DFT results

Task: estimate the HSE06 (partly with r2SCAN force constants) + T-matrix and Boltzmann transport result for Au on Si's site in β-Si3N4 in P63/m (charge -3, Au relaxed off the site, no free-carrier scattering, 1e20 defects/cm³, averaged over directions) (remark: the same calculation in r2SCAN missed its lab check on dopants that give free carriers; the defect's scattering is probably a little low; this method makes the pure crystal's conductivity far too high; a defect's relative effect may be much too large).
Answer: reduction in lattice thermal conductivity at 300 K 79 %

Task: estimate the r2SCAN+rVV10 result for the reaction SiHCl3(g) + H* → SiHCl2* + HCl(g) (exchange with a surface group; the two bonds swap partners) at a surface Si atom on H/Si(111) (simulation box cross-sectional area: 1.15 nm2) (remark: its k-points omit Γ, so the gap may be too wide).
Answer: vacuum-referenced LUMO level of the slab after the step and desorption of any gaseous product -4.00 eV

Task: estimate the ωB97M-V//r2SCAN+rVV10 result for the reaction Ti* + 4 CH3OH(g) → Ti vacancy holding 4 H + Ti(OCH3)4(g) at a top Ti atom (originally bonded to 5 O) on pristine rutile TiO₂(110) (periodic surface cell, 1.15 nm² in area) (remark: r2SCAN+rVV10 missed its lab check on which materials etch; sensitive to the slab's thickness).
Answer: energy change of the overall reaction per etched atom -0.91 eV

Q: What does a collision-limit estimate on CCSD(T)//PBE0-D3(BJ) give for the gas-phase reaction Ru(CO)3(tBu-dad) → Ru(CO)3 + tBu-dad (tBu-dad: 1,4-di-tert-butyl-1,4-diazabutadiene) (remark: not checked against measurements)?
A: The upper-limit estimate of log10(k_∞ / s⁻¹) at T = 200 °C is -8.9, the upper-limit estimate of log10(k_∞ / s⁻¹) at T = 300 °C is -3.7 and the upper-limit estimate of log10(k_∞ / s⁻¹) at T = 400 °C is 0.0.

Q: What does TASK on r2SCAN geometries give for InP:Si (F-43m, [Si] = 1.2×10²¹ cm⁻³, 6.25% of the P sublattice) (periodically repeated neutral impurity, at the pure host's r2SCAN+rVV10 lattice constants, SOC not included) (remark: not checked against measurements)?
A: The spectral weight retained by the unfolded band at E_F is 67 %, the projection of the band onto Si atoms at the Fermi surface is 11 % and the contribution of the replaced host atom to the band at the Fermi surface before doping is 4.6 %.

Task: estimate the transition-state theory on HSE06-D3(BJ)//r2SCAN+rVV10 result for tetrakis(dimethylamido)hafnium adsorbed on a full inhibitor layer of CF3COOH (bound by CF3COOH + OH* → C2O2F3* + H2O; 3.4 per nm²), less one molecule per cell, on a-SiO₂ with an OH site density of 4.1 sites/nm² (1.45 nm² of surface per supercell) (remark: not checked against measurements; one patch of a glass that a learned potential made; the slab has a lower form; with estimated vibrations).
Answer: log10 of the rate constant for non-dissociative desorption in s⁻¹ at 150 °C 12.3

Task: estimate the r2SCAN result for Zr diffusing by the vacancy mechanism in nickel monoaluminide in Pm-3m (on the Al sublattice, in a pair with one Al vacancy).
Answer: Q_Bader(Zr), lowest-energy state 1.53 e, magnetic moment of Zr in the lowest-energy state 0.0 μB, relaxation volume in the lowest-energy state 2.4 Å^3, minimum Zr-Ni distance in the ground state 2.51 Å and minimum Zr-Al distance in the ground state 2.89 Å

Task: estimate the r2SCAN+rVV10 result for Al₀.₇₅Sc₀.₂₅N (wurtzite), Mg content 2.08% and Hf content 2.08% of cation sites (no applied stress, one SQS realization with cell contents Al₃₄Sc₁₂HfMgN₄₈).
Answer: stiffened longitudinal acoustic velocity along c 9.02 km/s